With DFT-LDA, we obtain for Co7Al (Fm-3m) (under biaxial strain of +0.8% in the (001) plane) a net magnetization of 1.16 μB/atom. With r2SCAN+rVV10, we obtain for TiVS3Se (Pm) a calculated bandgap energy of 0.00 eV. With r2SCAN meta-GGA, we obtain for Cu3AgAl4O8 (R-3m) an electron effective mass of 0.67 m_0. With SevenNet-l3i5 (machine-learned potential), we obtain for GaSb2Se (R3m) (remark: without LO-TO splitting) a maximum zone-center phonon frequency (no LO-TO splitting) of 164 cm-1. With r2SCAN+rVV10, we obtain for C6H7NO3 (P21/m) a calculated bandgap energy of 3.40 eV. Calculations on Hf3TiS4Se4 (P-3m1) (under biaxial strain of +1.5% in the (0001) plane) with HSE06+D3(BJ) yield a calculated bandgap energy of 0.69 eV. With r2SCAN+D3(BJ), we obtain for As2S2Se (R-3m) a hole eff. mass (directional harmonic avg.) of 0.443 m_0, a shear modulus (VRH average) of 27.01 GPa, a polycrystalline Young's modulus (Hill) of 66.69 GPa, an elastic modulus C11 of 123.5 GPa and an elastic modulus C12 of 37.98 GPa. Calculations on Cd5Be3Se6Te2 (R3m) with DFT (PBEsol) yield a V/N of 25.1 Å3/atom. Calculations on Zn3GeS4 (Pmm2) with DFT (PBEsol) yield an electron effective mass of 0.53 m_0. With PET-OMAD-S (machine-learned potential), we obtain for K2SnSeTe (P21/m) (+1.5% uniaxial strain along [010]) a V/N of 38.6 Å3/atom. With r2SCAN meta-GGA, we obtain for TiAuNiGa (F-43m) a calculated bandgap energy of 0.00 eV. With DFT (PBEsol), we obtain for Pu (Fddd) (+3.6% biaxial strain in the (010) plane) a lowest optical phonon frequency at Γ (imaginary shown as negative) of 133.9 cm-1.